DFT results

trigonal Ba3 Hf1 O9 Sn1 Ti1 in P3m1, no. 156 by LDA+U → maximum zone-centre phonon frequency ω_max of the modelled cell 802.1 cm⁻¹, energy relative to the composition-weighted average of Ba3HfSn2O9 and Ba3HfTi2O9 in their P-3m1 forms -1.423 meV/atom
orthorhombic At2 Cs2 K1 Na1 O1 in Immm, no. 71 by DFT (PBEsol) → maximum zone-centre phonon frequency ω_max of the modelled cell 268.5 cm⁻¹, Voigt–Reuss–Hill shear modulus 4.20 GPa, E_VRH 11.38 GPa, Poisson's ratio νH in the Hill approximation 0.355, polycrystalline longitudinal elastic wave velocity vl 1.990 km s⁻¹, speed of sound (shear waves, polycrystal) 0.945 km s⁻¹
orthorhombic antimony selenide bromide in Cmc2_1, no. 36 by DFT-LDA → maximum zone-centre phonon frequency ω_max of the modelled cell 222.9 cm⁻¹
cubic S4 Si1 Zn2 in Fd-3m, no. 227 by DFT (PBEsol) → maximum zone-centre phonon frequency ω_max of the modelled cell 428.8 cm⁻¹, Poisson's ratio νH in the Hill approximation 0.328, polycrystalline longitudinal elastic wave velocity vl 6.075 km s⁻¹, speed of sound (shear waves, polycrystal) 3.073 km s⁻¹, ΘD (elastic) 395.1 K
La2Y2O4TeSe in Amm2 by SevenNet-l3i5 (machine-learned potential) → maximum zone-centre phonon frequency ω_max of the modelled cell 554.8 cm⁻¹, energy relative to the composition-weighted average of LaYO2Te and LaYO2Se in their I4mm forms 4.507 meV/atom
orthorhombic Al1 As3 Ga3 Sb1 in Amm2, no. 38 by r2SCAN meta-GGA → maximum zone-centre phonon frequency ω_max of the modelled cell 366.4 cm⁻¹, energy relative to the composition-weighted average of Ga3AlSb4 and Ga3AlAs4 in their Amm2 forms 43.82 meV/atom
MgCuAgHfTe4 in I-4 by r2SCAN+D3(BJ) → maximum zone-centre phonon frequency ω_max of the modelled cell 238.9 cm⁻¹
Be4SeS3 in Amm2 by PET-OMAD-S (machine-learned potential) → maximum zone-centre phonon frequency ω_max of the modelled cell 609.2 cm⁻¹, energy relative to the composition-weighted average of BeS and BeSe in their P42/mnm forms 11.07 meV/atom
monoclinic Al1 In1 Li2 S3 Se1 in Cm, no. 8 by r2SCAN meta-GGA → maximum zone-centre phonon frequency ω_max of the modelled cell 451.2 cm⁻¹, energy relative to the composition-weighted average of Li2InAlSe4 and Li2InAlS4 in their I-42m forms 3.085 meV/atom
monoclinic Ba3 O8 Sr1 Zn4 in Pm, no. 6 by r2SCAN meta-GGA → maximum zone-centre phonon frequency ω_max of the modelled cell 670.0 cm⁻¹, energy relative to the composition-weighted average of SrZnO2 and BaZnO2 in their Pnma forms 8.585 meV/atom
tetragonal As1 Ba1 Ca2 P1 in P4mm, no. 99 by r2SCAN meta-GGA → maximum zone-centre phonon frequency ω_max of the modelled cell 320.3 cm⁻¹
NiO in R-3m, -1.5% uniaxial strain along [11-20] by r2SCAN meta-GGA → maximum zone-centre phonon frequency ω_max of the modelled cell 522.9 cm⁻¹, largest local magnetic moment (spin contribution) 1.589 Bohr magnetons, strain energy Es 1.555 meV/atom, axial stress under uniaxial loading (tensile positive) -3.675 GPa [measured: unstrained NiO (rhombohedral, R-3m): ordered moment 2 μB (for Ni, neutron diffraction)]
monoclinic Al1 In3 S6 in Cm, no. 8 by HSE06 hybrid DFT → maximum zone-centre phonon frequency ω_max of the modelled cell 495.7 cm⁻¹, energy relative to the composition-weighted average of In2S3 and Al2S3 in their I41md forms -2.806 meV/atom
monoclinic Al3 Ga1 O4 in C2, no. 5 by r2SCAN meta-GGA → maximum zone-centre phonon frequency ω_max of the modelled cell 734.1 cm⁻¹, energy relative to the composition-weighted average of GaO and AlO in their Immm forms -32.39 meV/atom
orthorhombic Ca1 Sn1 Sr1 in Pnma, no. 62 by HSE06 hybrid DFT → maximum zone-centre phonon frequency ω_max of the modelled cell 188.8 cm⁻¹
rhombohedral Au1 Cr1 S2 in R-3m, no. 166, (10-10) in-plane biaxial strain of +2%, no out-of-plane cell relaxation by r2SCAN meta-GGA → maximum zone-centre phonon frequency ω_max of the modelled cell 399.9 cm⁻¹, largest local magnetic moment (spin contribution) 2.916 Bohr magnetons, strain energy Es 12.86 meV/atom, average in-plane stress (σxx + σyy)/2 (tensile > 0) 5.101 GPa
Li2H6SO3 in Amm2 by HSE06+D3 → maximum zone-centre phonon frequency ω_max of the modelled cell 3757 cm⁻¹
InAl2PSb2 in Imm2 by GAM → maximum zone-centre phonon frequency ω_max of the modelled cell 404.7 cm⁻¹
MgS in P42/mnm, at 6 GPa by DFT (PBEsol) → maximum zone-centre phonon frequency ω_max of the modelled cell 352.7 cm⁻¹
hexagonal Cs1 Na1 P1 Rb1 in P6_3mc, no. 186 by DFT-LDA → maximum zone-centre phonon frequency ω_max of the modelled cell 180.6 cm⁻¹, energy relative to the composition-weighted average of Rb2NaP and Cs2NaP in their P63/mmc forms 6.996 meV/atom
cubic barium aluminum tantalate in Fm-3m, no. 225 by DFT (PBEsol) → maximum zone-centre phonon frequency ω_max of the modelled cell 777.0 cm⁻¹, Voigt–Reuss–Hill shear modulus 104.9 GPa, E_VRH 262.6 GPa, elastic tensor component C11 276.8 GPa, elastic tensor component C12 125.9 GPa, elastic tensor component C44 130.8 GPa
tetragonal C1 Sn2 in I-4m2, no. 119 by PET-MAD-S 1.6 (machine-learned potential) → maximum zone-centre phonon frequency ω_max of the modelled cell 636.3 cm⁻¹
tetragonal Br6 Nb1 V1 in I4/mmm, no. 139 by HSE06 hybrid DFT → maximum zone-centre phonon frequency ω_max of the modelled cell 241.0 cm⁻¹, largest local magnetic moment (spin contribution) 2.685 Bohr magnetons
K2OsO2BrCl3 in Fmm2 by HSE06 hybrid DFT → maximum zone-centre phonon frequency ω_max of the modelled cell 1002 cm⁻¹
orthorhombic iron orthovanadate in F222, no. 22, same cell size and shape as FeNbO4 by PET-OMat-S (machine-learned potential) → maximum zone-centre phonon frequency ω_max of the modelled cell 657.5 cm⁻¹
cubic Ca4 Ga6 O13 in I-43m, no. 217 by DFT (PBEsol) → maximum zone-centre phonon frequency ω_max of the modelled cell 726.3 cm⁻¹
MnP-type palladium monogermanide by PET-MAD-S 1.6 (machine-learned potential) → maximum zone-centre phonon frequency ω_max of the modelled cell 222.8 cm⁻¹
rhombohedral Mo1 O6 W3 in R3, no. 146 by r2SCAN meta-GGA → maximum zone-centre phonon frequency ω_max of the modelled cell 726.9 cm⁻¹, energy relative to the composition-weighted average of Mo2O3 and W2O3 in their R-3c forms -7.251 meV/atom
BaSrCl4 in P4/mmm by r2SCAN meta-GGA → maximum zone-centre phonon frequency ω_max of the modelled cell 205.3 cm⁻¹, energy relative to the composition-weighted average of SrCl2 and BaCl2 in their Fm-3m forms 8.051 meV/atom
tetragonal Ag1 Al4 Au3 in I4mm, no. 107 by EAM (force field) (remark: doubtful: it relaxed to a cell whose proportions differ from the given one's by over 8%) → maximum zone-centre phonon frequency ω_max of the modelled cell 231.7 cm⁻¹
tetragonal Mg1 Mn1 O2 in P4/mmm, no. 123 by r2SCAN meta-GGA (remark: not the ground state) → maximum zone-centre phonon frequency ω_max of the modelled cell 563.6 cm⁻¹, largest local magnetic moment (spin contribution) 4.379 Bohr magnetons
triclinic Ge3 Si4 Sn1 in P1, no. 1 by DFT (PBEsol) → maximum zone-centre phonon frequency ω_max of the modelled cell 482.7 cm⁻¹, energy relative to the composition-weighted average of SiGe and SiSn in their C2/c forms 14.75 meV/atom